Computed values

Fe<sub>2</sub>Co<sub>3</sub>Pt<sub>2</sub>Ni intermetallic [Pmm2] by MACE-MPA-0 (machine-learned potential) → lowest optical phonon frequency at Γ (imaginary shown as negative) -70.46 1/cm
cadmium manganese telluride Cd<sub>3</sub>MnTe<sub>4</sub> [R3m] by SevenNet-l3i5 (machine-learned potential) → lowest optical phonon frequency at Γ (imaginary shown as negative) 23.43 1/cm
mercury cadmium zinc selenide HgCdZnSe<sub>3</sub> [Imm2] by PET-OMAD-S (machine-learned potential) → lowest optical phonon frequency at Γ (imaginary shown as negative) 27.12 1/cm
LaY<sub>2</sub>Co<sub>4</sub>Ga<sub>2</sub> intermetallic [C2/m] by PET-OMat-S (machine-learned potential) → lowest optical phonon frequency at Γ (imaginary shown as negative) 73.99 1/cm
strontium cadmium arsenide SrCd<sub>2</sub>As<sub>2</sub> [P-3m1], +1.6% uniaxial strain along [0001] by GGA-PBEsol → lowest optical phonon frequency at Γ (imaginary shown as negative) 60.33 1/cm
UAsTe [P4/nmm], +4.5% biaxial strain in the (001) plane, other dimensions held by MACE-MPA-0 (machine-learned potential) → lowest optical phonon frequency at Γ (imaginary shown as negative) 51.56 1/cm
silver copper indium sulfide AgCuIn<sub>2</sub>S<sub>4</sub> [I-42m] by PET-MAD-S 1.6 (machine-learned potential) → lowest optical phonon frequency at Γ (imaginary shown as negative) 44.91 1/cm
cesium aluminum selenide CsAlSe<sub>3</sub> [Cc] by PET-OMAD-S (machine-learned potential) → lowest optical phonon frequency at Γ (imaginary shown as negative) 27.95 1/cm
C<sub>12</sub>H<sub>12</sub>S<sub>4</sub> [P2<sub>1</sub>/c], at 4 GPa by rVV10 → lowest optical phonon frequency at Γ (imaginary shown as negative) 28.92 1/cm
W<sub>2</sub>CoNiAl<sub>4</sub> intermetallic [P4/mmm] by MACE-MPA-0 (machine-learned potential) → lowest optical phonon frequency at Γ (imaginary shown as negative) 36.51 1/cm
CuPbSeF [P4/nmm] by r²SCAN → lowest optical phonon frequency at Γ (imaginary shown as negative) 40.04 1/cm
mercury magnesium telluride HgMgTe<sub>2</sub> [R3m] by vdW-DF → lowest optical phonon frequency at Γ (imaginary shown as negative) 24.71 1/cm
ZrRuOsAl intermetallic [F-43m] by r²SCAN → lowest optical phonon frequency at Γ (imaginary shown as negative) 155.9 1/cm
iron silicide Fe<sub>5</sub>Si [P-3m1] by PET-OMat-S (machine-learned potential) → lowest optical phonon frequency at Γ (imaginary shown as negative) 190.5 1/cm
TiFe6Ge6 [Immm] by MACE-MPA-0 (machine-learned potential) → lowest optical phonon frequency at Γ (imaginary shown as negative) 91.57 1/cm
cobalt tungsten silicide Co<sub>2</sub>WSi<sub>3</sub> [P-4m2] by GGA-PBEsol → lowest optical phonon frequency at Γ (imaginary shown as negative) 193.5 1/cm
SrCoCuZn intermetallic [R3m] by GGA-PBEsol → lowest optical phonon frequency at Γ (imaginary shown as negative) 66.69 1/cm
Sr<sub>2</sub>Zn<sub>2</sub>SiGe [P-6m2] by PET-OMat-S (machine-learned potential) → lowest optical phonon frequency at Γ (imaginary shown as negative) 73.24 1/cm
Mg<sub>4</sub>Pt<sub>2</sub>PdAg intermetallic [R-3m] by EAM (force field) → lowest optical phonon frequency at Γ (imaginary shown as negative) 65.47 1/cm
PtGe<sub>3</sub>SSe<sub>3</sub> [Cm] by PET-OMat-S (machine-learned potential) → lowest optical phonon frequency at Γ (imaginary shown as negative) 26.47 1/cm
NbS<sub>2</sub>H [R3m] by rVV10 → lowest optical phonon frequency at Γ (imaginary shown as negative) 238.8 1/cm
Na2InGaTe4 [Amm2] by GGA-PBEsol → lowest optical phonon frequency at Γ (imaginary shown as negative) 17.35 1/cm
SrMgAl3 [I-4m2] by HSE → lowest optical phonon frequency at Γ (imaginary shown as negative) 119.7 1/cm
strontium bismuth oxide Sr<sub>7</sub>Bi<sub>3</sub>O<sub>2</sub> [I4/mmm] by MACE-MPA-0 (machine-learned potential) → lowest optical phonon frequency at Γ (imaginary shown as negative) 31.49 1/cm
cubic Laves phase ZrCo<sub>2</sub>, +1.5% biaxial strain in the (001) plane, other dimensions held by EAM (force field) → lowest optical phonon frequency at Γ (imaginary shown as negative) 96.89 1/cm
CuFeBi intermetallic [P4/nmm] by rVV10 → lowest optical phonon frequency at Γ (imaginary shown as negative) 65.37 1/cm
Ga3Al4P6Sb [R3m] by PET-MAD-S 1.6 (machine-learned potential) → lowest optical phonon frequency at Γ (imaginary shown as negative) 39.97 1/cm
zirconium tungsten germanide Zr<sub>2</sub>WGe<sub>2</sub> [P4/mbm] by HSE12s → lowest optical phonon frequency at Γ (imaginary shown as negative) 24.36 1/cm
Hf<sub>3</sub>TiNi<sub>6</sub> intermetallic [Amm2] by PET-OMat-S (machine-learned potential) → lowest optical phonon frequency at Γ (imaginary shown as negative) -28.55 1/cm
barium lutetium oxide Ba<sub>2</sub>Lu<sub>2</sub>O<sub>5</sub> [P4/mmm] by SOGGA → lowest optical phonon frequency at Γ (imaginary shown as negative) -34.78 1/cm
C<sub>4</sub>HClN<sub>2</sub>S<sub>2</sub> [P2<sub>1</sub>/c], at 1 GPa by PET-OMat-S+D3(BJ) (machine-learned potential) → lowest optical phonon frequency at Γ (imaginary shown as negative) 45.14 1/cm
europium platinum silicide Eu<sub>2</sub>Pt<sub>6</sub>Si [C2/m] by PET-OMat-S (machine-learned potential) → lowest optical phonon frequency at Γ (imaginary shown as negative) 55.57 1/cm